Simulation summary

Si(100)-(2×1) with 0.5 ML NH2 and 0.5 ML H (one of each on every dimer, NH2 all on one side of the row), band of the rock of NH2 bonded to Si (mixed with the Si-N stretch of NH2 bonded to Si; the lower in wavenumber of 2 such; 3 modes per cell) at the reacting site after the step N-H* + MoO2Cl2 → N-MoO2Cl* + HCl, 1.2 nm² cell
functional: DFT (PBEsol)
remark: the product may have lower forms
harmonic wavenumber (intensity-weighted mean): 808 cm-1

InP (indium phosphide) in F-43m, no. 216, periodically ordered alloy containing 1 C_P per 8 P lattice sites, neutral In8P7C cell of symmetry F-43m, in tension along [111], other stresses relaxed
functional: r2SCAN meta-GGA
volume change (at 15% tensile strain): 9.4 %
volume change (at 16.2% tensile strain): 10.6 %
volume change (at 17.5% tensile strain): 12.0 %

zinc-blende SiGe, Rh_Si, an ordered alloy, charge +1, atom: Si with 4 Ge at 2.40 to 2.42 Å, 3.9 Å from the defect
functional: PBEsol ΔSCF on r2SCAN geometries
remark: such values missed their lab check; one k-point can split like atoms by about 0.3 eV; the frozen core may make Si's shifts 10 to 20% too large
core-level Si 2p binding-energy shift (relative to the perfect crystal): 0.16 eV

amorphous In-Ga-Zn-O (In:Ga:Zn = 10:1:1), Ga atom (neighbours O at 1.79, 1.84 and 1.85 Å; H at 1.63 Å; nearest metal In at 3.11 Å; 1.63 Å from the defect) at an O vacancy holding one H (charge +1; as H on metal; the missing O was bonded to 2 In and 1 Ga; nearest metals Ga at 2.0 Å, In at 2.4 Å, In at 2.7 Å, In at 3.1 Å and In at 3.3 Å)
functional: HSE06 ΔSCF on r2SCAN geometries
remark: not checked against measurements; a learned potential made the glass; without the cell's charged background, about 0.2 eV higher per unit of positive charge
core-level Ga 2p binding-energy shift (relative to its element's mean in the defect-free film): 0.05 eV

Al(acac)I adsorbed on Al/Sc-terminated Al3Sc(111), acac: acetylacetonate
functional: rev-vdW-DF2
remark: some starts fell apart, so it may be short-lived
work function change on adsorption (one adsorbate per 1.16 nm²): -0.51 eV
highest harmonic wavenumber of the adsorbate: 3069 cm-1

Hf(N(CH3)2)3 adsorbed on Hf/N-terminated HfN(100)
functional: rev-vdW-DF2
remark: this method missed its lab check; the program warned about an electronic state
formation energy (against Hf(s), CH4(g), NH3(g) and H2(g)): 1.80 eV

4H-silicon carbide in P63mc, no. 186, Cd_C, on the 2b site with 4 Si neighbours at a mean 1.88 Å
functional: r2SCAN meta-GGA
distance from the Cd atom to its nearest neighbour, Si (charge +4): 2.38 Å
displacement of the Cd atom from the lattice site (charge +4): 0.12 Å
distance from the Cd atom to its nearest neighbour, Si (charge +3): 2.32 Å
displacement of the Cd atom from the lattice site (charge +3): 0.14 Å
distance from the Cd atom to its nearest neighbour, Si (charge -1): 2.24 Å
displacement of the Cd atom from the lattice site (charge -1): 0.05 Å

isolated neutral Mn–Zn atom pair, lowest electronic state found, the interaction energy over the bare nuclei's repulsion
functional: scalar-relativistic r2SCAN
remark: not checked against measurements
screening function (1.2 Å apart): 0.00411
screening function (1.3 Å apart): 0.00294
screening function (1.4 Å apart): 0.00209
screening function (1.5 Å apart): 0.00150
screening function (1.6 Å apart): 0.00107
screening function (1.8 Å apart): 0.000524

(benzene)(1,3-cyclohexadiene)ruthenium adsorbed on W(110), with half a layer of O in threefold hollows (2×1), coverage 0.88 per nm², intact
functional: r2SCAN+rVV10
remark: at best metastable, as a reacted form is lower in r2SCAN+rVV10
net Bader charge on the adsorbate: 0.09 e
work function change on adsorption: -0.88 eV

InGaZnO4 (R3m) with Ge on 25% of the Ga sites (3.1×10²¹ cm⁻³), crystal with Ga and Zn in separate layers, periodic array of neutral dopants, at the undoped r2SCAN lattice, no spin-orbit coupling
functional: HSE06 on r2SCAN geometries
remark: not checked against measurements
shift of the valence band edge on doping (aligned at the host's cores): -0.136 eV
spectral weight kept by the valence band edge: 96 %
share of the valence band edge on Ge: 0.1 %
shift of the conduction band edge on doping (aligned at the host's cores): -0.559 eV
spectral weight kept by the conduction band edge: 97 %
share of the conduction band edge on Ge: 8.6 %

Lu-doped polar orthorhombic HfO2 (Pca2₁) with Lu on 6.25% of cation sites and charge-compensating vacancies on 1.56% of O sites, (001) film at 0% biaxial strain, one quasi-random Hf30Lu2O63 cell, single domain, axis 1 the long one and 3 along the polarization as counted from fluorite
functional: r2SCAN+rVV10
remark: not checked against measurements
piezoelectric constant e33: -1.27 C/m²
piezoelectric constant e31: -1.32 C/m²
piezoelectric constant e32: -1.33 C/m²
piezoelectric constant e15: -0.18 C/m²
piezoelectric constant e24: 0.61 C/m²

unsupported 6-cation-layer (001) slab cleaved from ferroelectric o-Hf0.5Zr0.5O2 (Pca21), polar axis c, Hf and Zr in alternate planes, 1×2 cell, with 3 × (F⁻ added on the positive face and O replaced by F on the negative face) per 53 Å² cell
functional: r2SCAN+rVV10
remark: not checked against measurements; it may have no barrier to the lower form; only metastable
change from the bulk in the spacing between cation layers 1 and 2 (counted from the polarization's positive face): -0.2 %
change from the bulk in the spacing between cation layers 2 and 3 (counted from the polarization's positive face): 0.0 %
change from the bulk in the spacing between cation layers 3 and 4 (counted from the polarization's positive face): 0.3 %
change from the bulk in the spacing between cation layers 4 and 5 (counted from the polarization's positive face): 0.5 %
change from the bulk in the spacing between cation layers 5 and 6 (counted from the polarization's positive face): 0.5 %

Si2ON2 (disilicon dinitride oxide) in Cmc21, no. 36, Ir_Si
functional: DD-RSH-CAM
remark: spin-orbit coupling matters here, and is left out; less sure for a partly filled d or f shell; the host's gap may be too wide
transition level above valence band (+1/0): 2.65 eV
transition level below conduction band (+1/0): 5.46 eV
transition level above valence band (0/-1): 4.16 eV
transition level below conduction band (0/-1): 3.95 eV
transition level above valence band (-1/-2): 5.63 eV
transition level below conduction band (-1/-2): 2.47 eV

GaP (gallium phosphide) in F-43m, no. 216, substitutional Si on the Ga sublattice at an anti-phase boundary on (110), after sliding sideways from the ideal structure, charge +1
functional: HSE06 on r2SCAN geometries (VASP)
remark: not checked against measurements; the reference site may not be converged
segregation energy (on the site nearest the fault plane, negative if bound): -0.150 eV

Si2H6(ads) → 2 SiH3(ads) on Mo5Si3(110) with Si termination
functional: optB88-vdW//rev-vdW-DF2
remark: the same calculation in rev-vdW-DF2 missed its lab check; it probably has a faster way to split; a reactant or product has no intact minimum
energy of the transition state relative to the gas-phase reactant: -0.76 eV

O vacancy with added H near the interface of orthorhombic Hf0.5Zr0.5O2(100) on amorphous SiO2, 0.7 Å into the orthorhombic Hf0.5Zr0.5O2 from interface 1
functional: HISS
remark: one site in one model; the same calculation in HSE06 missed its lab check
transition level above valence band of orthorhombic Hf0.5Zr0.5O2 (+1/0): 5.89 eV

gas-phase dissociation TiMeF⁺ → TiMe + F⁺
functional: ωB97M-V//ωB97X-D3(BJ)
remark: not checked against measurements
dissociation energy at 0 K: 16.63 eV

clean Cu(111), O atom (bonded to C, and to Cu of the surface) of intact adsorbed benzaldehyde, coverage 1.14 per nm²
functional: PBEsol ΔSCF on r2SCAN+rVV10 geometries
remark: not checked against measurements
core-level O 1s binding-energy shift (relative to O bonded to C in gaseous benzaldehyde, after adding the adsorbate-free surface's work function): -2.15 eV

freestanding corundum-type Al2O3 (α phase, R-3c) nanosheet with (11-20) faces and a thickness of 10 cation layers, indexed on a 4.8 × 4.8 × 13.0 Å cell, bare
functional: one-shot HSE06 on r2SCAN+rVV10 orbitals and geometries
remark: not checked against measurements; the k-mesh can miss a band edge
ionisation energy (mean of both faces): 8.11 eV
electron affinity (mean of both faces): 3.02 eV
calculated band gap (counting any surface states): 5.09 eV

Cl_i in a-In-Ga-Zn-O (In:Ga:Zn = 2:2:1), at a site where it rests at charge -1 as a chloride ion, with Cl bonded to Ga at 2.48 Å, In at 2.61 Å, In at 2.95 Å, Fermi level at the conduction band minimum, against ½Cl2
functional: HISS
remark: a learned potential made the glass; not checked against measurements; one site in one model
formation energy (charge -1): -0.87 eV

amorphous In-Ga-Zn-O (In:Ga:Zn = 4:2:3), H atom (neighbours Zn at 1.61 Å (which has 3 O), Zn at 2.01 Å (4 O); nearest O at 2.33 and 2.59 Å) at interstitial H (charge -1; as H on metal; nearest metals Zn at 1.6 Å, Zn at 2.0 Å, Ga at 2.5 Å, In at 3.2 Å and In at 3.2 Å)
functional: r2SCAN meta-GGA
remark: such values missed their lab check, which had only other elements; a learned potential made the glass; usually not the lowest form at this charge
quadrupole coupling C_Q of ²H: 0.049 MHz
field-gradient asymmetry η: 0.24

an isolated pair of neutral N and Zn atoms, lowest electronic state found, classical scattering by the repulsive part of the potential, by centre-of-mass energy
functional: scalar-relativistic PBE0
remark: not checked against measurements
momentum-transfer cross section (at 100 eV): 2.14 Å²
momentum-transfer cross section (at 300 eV): 1.19 Å²
momentum-transfer cross section (at 1000 eV): 0.579 Å²
momentum-transfer cross section (at 3000 eV): 0.250 Å²

amorphous In-Zn oxide (In:Zn = 5:1), Zn atom (neighbours O at 1.89, 1.92, 2.00 and 2.01 Å; nearest metal In at 2.93 Å), defect-free, quenched sample 2
functional: HSE06 ΔSCF on r2SCAN geometries
remark: not checked against measurements; a learned potential made the glass
core-level Zn 2p binding-energy shift (relative to its element's mean in the defect-free film): 0.00 eV

amorphous In-Ga-Zn-O (In:Ga:Zn = 2:1:2), O atom (of a hydroxyl; neighbours In at 2.12 Å (which has 6 O), In at 2.20 Å (5 O), Zn at 2.27 Å (5 O); H at 0.987 Å; 0.99 Å from the defect) at interstitial H (charge -1; as a hydroxyl; nearest metals Zn at 2.6 Å, In at 2.7 Å, In at 2.7 Å, In at 2.8 Å and Zn at 3.0 Å)
functional: r2SCAN ΔSCF
remark: a learned potential made the glass; metals trap two of the electrons, and in HSE06 such forms are almost never as stable as charge +1; includes a lasting rearrangement of the glass; without the cell's charged background, about 0.2 eV higher per unit of positive charge
core-level O 1s binding-energy shift (relative to its element's mean in the defect-free film): 0.54 eV

amorphous In-Ga-Zn-O (In:Ga:Zn = 1:1:4), O atom (bonded to 1 In and 3 Zn; 3.76 Å from the defect) at an O vacancy holding two H (charge +2; as one H on metal and a hydroxyl; the missing O was bonded to 1 Ga and 2 Zn; nearest metals Ga at 1.8 Å, Zn at 1.9 Å, Zn at 2.9 Å, Ga at 3.3 Å and Zn at 3.4 Å)
functional: r2SCAN meta-GGA
remark: such values missed their lab check; a learned potential made the glass
quadrupole coupling C_Q of ¹⁷O: 1.67 MHz
field-gradient asymmetry η: 0.39

Mo–O bond cleavage in MoO2(OH)-OMoO2OH (MoO3 cluster model) by HO2⁻ in aqueous solution with the anion's O–O bond left intact, 3 further explicit waters, etchant at 1 mol/L, a path on which the metal first binds the new group
functional: ωB97M-V/C-PCM//B3LYP-D4
remark: this method missed its lab check; the vibrations don't confirm a saddle; includes the metal's uptake of water; the metal may hold too few waters; forms with a further bridge, which can be much lower, were left out
Gibbs energy of the first transition state relative to the separated reactants (Mo-O forms, 25 °C): -86.2 kJ/mol
Gibbs energy of the third transition state relative to the separated reactants (Mo-O breaks, 25 °C): -80.8 kJ/mol

gas-phase dissociative ionization e⁻ + OEt → HCHO⁺ + CH3 + 2 e⁻, parent molecule: ethoxyl radical
functional: ωB97M-V//ωB97X-D3(BJ)
remark: not checked against measurements; a structure keeps a stray imaginary mode
thermochemical threshold energy at 0 K: 11.35 eV

clean Ru(0001), O atom (in C5H7CuO2; bonded to C, and to Ru of the surface) of the adsorbed product of the step Cu(acac)2 → Cu(acac)* + acac*, coverage 0.99 per nm²
functional: RPBE ΔSCF on r2SCAN+rVV10 geometries
remark: not checked against measurements; the product may have lower forms
core-level O 1s binding-energy shift (relative to O bonded to 2 H in gaseous H2O, after adding the adsorbate-free surface's work function): -4.30 eV

amorphous GaZnO_x (Ga/Zn = 5/1), Zn atom (neighbours O at 1.86, 1.89 and 1.91 Å; nearest metal Zn at 2.89 Å; 1.98 Å from the defect) at an O vacancy (charge +1; the missing O was bonded to 2 Ga and 2 Zn; nearest metals Ga at 1.8 Å, Zn at 2.0 Å, Zn at 2.2 Å, Ga at 2.3 Å and Ga at 3.2 Å)
functional: LAK on r2SCAN geometries
remark: a learned potential made the glass; this form is never the stable one in HSE06
net s spin on the atom (in its PAW sphere): 0.002 electrons
net p spin on the atom (in its PAW sphere): 0.017 electrons
net d spin on the atom (in its PAW sphere): 0.017 electrons

amorphous InGaO_x (In/Ga = 1/2), O atom (bonded to 1 In and 2 Ga; 2.79 Å from the defect) at interstitial H (charge -1; as a hydroxyl; nearest metals Ga at 2.5 Å, In at 2.6 Å, Ga at 2.7 Å, In at 2.7 Å and In at 3.5 Å)
functional: HSE06 on r2SCAN geometries
remark: such values missed their lab check; a learned potential made the glass; metals trap two of the electrons, and in HSE06 such forms are almost never as stable as charge +1; includes a lasting rearrangement of the glass
quadrupole coupling C_Q of ¹⁷O: 5.64 MHz

a-SiCN:H with 39 at.% H (modeled as Si36N22C28H54), reaction Si-H + CH3OH → Si-OCH3 + H2 of one molecule with one Si-H bond, at one 1.5 Å bond picked as typical, with the attacked Si bonded to 1 H, 1 N and 2 C, and the leaving H to 1 Si
functional: rev-vdW-DF2 on r2SCAN+rVV10 geometries
remark: barely checked against measurements; the glass is a bond-switching model; probably about 0.2 eV too low, to judge by coupled cluster on molecules
transition-state energy (relative to the free gas and the empty glass): 1.43 eV
activation barrier (from the molecule's lowest state beside the bond): 2.02 eV

amorphous SiO2 with 4.1×10¹⁴ OH/cm², reaction [C5H15N2Si]* + Ru(tmm)(CO)3 → [C5H15N2Si]Ru(tmm)(CO)2* + CO (Ru(tmm)(CO)3 = tricarbonyl(trimethylenemethane)ruthenium) at a full inhibitor layer of tris(dimethylamino)(methyl)silane (bound by SiMe(NMe2)3 + H* → SiC5H15N2* + C2H7N; 1.4 per nm²), less one molecule per cell,, 1.45 nm² cell
functional: optB88-vdW//r2SCAN+rVV10
remark: not checked against measurements; an unconfirmed saddle; one patch of a glass that a learned potential made; the slab has a lower form
transition-state energy (relative to the separated reactants): 1.50 eV
activation barrier (from the adsorbed state): 2.48 eV